[GGA-PBEsol] NbTiCAs in P-6m2, (11-20) facet, 4.9 Å thick film: surface formation energy = 2.4 J m⁻²
[r2SCAN+rVV10] Ni2Zr5 in C2/c, (100) facet, 7.6 Å thick film: surface formation energy = 2.1 J m⁻²
[LDA] Bi2Ti in Fddd, (010) facet, 5.1 Å thick film: surface formation energy = 1.0 J m⁻²
[GGA-PBEsol] BeGeAs2 in I-42d, (110) facet, 3.8 Å thick film: surface formation energy = 0.8 J m⁻²
[r²SCAN] Pt3Co8 in C2/m, (100) facet, 7.8 Å thick film: surface formation energy = 2.4 J m⁻²
[r²SCAN] CaLaS2 in P4/mmm, (110) surface, 8.6 Å film: surface formation energy = 0.6 J m⁻²
[GGA-PBEsol] Sn3Ni in P63/m, (10-10) facet, 12.2 Å thick film: surface formation energy = 0.5 J m⁻²
[PBEsol+D3] NaO in Cmce, (110) surface, 8.6 Å film (remark: doubtful: it includes the strain energy of another functional's geometry): surface formation energy = 0.9 J m⁻²